First-principles data

| Compound | Case | Method | Remark | Mean nearest-neighbor distance of Cl [Å] | Shortest nearest-neighbor distance of Cl [Å] | Longest nearest-neighbor distance of Cl [Å] | Displacement of Cl from the lattice site [Å] | Mean nearest-neighbor distance of the replaced atom in the undoped host [Å] |
|---|---|---|---|---|---|---|---|---|
| Zn2SnO4 (P4122) with Cl on 1.56% of the O sites (7.7×10²⁰ cm⁻³) | periodic array of neutral dopants, site beside 3 Zn and 1 Sn, at the undoped r2SCAN lattice, site symmetry 1 | r²SCAN | not checked against measurements | 2.432 | 2.367 | 2.480 | 0.34 | 2.042 |